Compound & Space group & Method & Volume [Å³/atom] \\
\hline
trigonal F2 H1 Na3 & P-3m1, trigonal & PBEsol & 12.8 \\
TiSe3 & P21/m & HSE06+D3 & 21.6 \\